Simulation summary

| Compound | Case | Method | Remark | Electronic energy change of the reaction, ΔE [eV] | Gibbs free energy of reaction at 200 °C and 1 bar partial pressure of each gas [eV] | Gibbs free energy of reaction at 300 °C and 1 bar partial pressure of each gas [eV] | Gibbs free energy of reaction at 400 °C and 1 bar partial pressure of each gas [eV] |
|---|---|---|---|---|---|---|---|
| reaction MoO2I2(g) + 3 BH3(g) → Mo(s) + BHI2(g) + 2 BH2OH(g) + H2(g) | - | RPBE//rev-vdW-DF2 | this method missed its lab check, putting depositions too far uphill | -2.94 | -2.67 | -2.65 | -2.63 |
| the reaction RhF6(g) + 3 chd(g) → Rh(s) + 3 C6H6(g) + 6 HF(g) | chd: 1,3-cyclohexadiene | rev-vdW-DF2 | this method missed its lab check, putting depositions too far uphill | -7.86 | -11.27 | -11.93 | -12.60 |
| the reaction Mo((CH3)3CN)2(N(CH3)2)2(g) + 2 SiH2I2(g) → MoSi2(s) + (CH3)3CNH2(g) + CH3C(CH2)CH3(g) + 2 CH3NCH2(g) + 1/2 H2(g) + 1/2 N2(g) + 4 HI(g) | - | rev-vdW-DF2 | this method missed its lab check, putting depositions too far uphill | 3.29 | -1.17 | -1.99 | -2.81 |
| reaction RuOF4(g) + 1/2 chd(g) → Ru(s) + 1/3 C6H6(g) + CF2O(g) + 2 HF(g) | chd: 1,3-cyclohexadiene | rev-vdW-DF2 | this method missed its lab check, putting depositions too far uphill | -3.12 | -4.36 | -4.61 | -4.85 |
| the reaction Ir(CH2CHCH2)3(g) + 9 NH3(g) → Ir(s) + 9 HCN(g) + 33/2 H2(g) | - | RPBE//rev-vdW-DF2 | this method missed its lab check, putting depositions too far uphill | 17.05 | 3.56 | 1.52 | -0.57 |
| the reaction 2 Ni(CH2CHCH2)Cp(g) + 4 SiHCl3(g) → Ni2Si(s) + 3 SiCl4(g) + 2 CpH(g) + 2 CH3CHCH2(g) | - | optB88-vdW//rev-vdW-DF2 | this method missed its lab check, putting depositions too far uphill | -3.43 | -3.80 | -3.93 | -4.05 |
| reaction Ni(iPr-amd)2(g) + Si2H6(g) → NiSi2(s) + 2 CH3CH(CH3)NC(CH3)NC(CH3)CH3(g) + 4 H2(g) | iPr-amd: N,N'-diisopropylacetamidinate | r²SCAN+rVV10//rev-vdW-DF2 | this method missed its lab check, putting depositions too far uphill | -0.51 | -3.52 | -4.06 | -4.60 |
| the reaction NbI5(g) + 13/4 SiH2Cl2(g) → NbSi2(s) + 5/4 SiI4(g) + 13/2 HCl(g) | - | optB88-vdW//rev-vdW-DF2 | this method missed its lab check, putting depositions too far uphill | 3.92 | 1.89 | 1.49 | 1.09 |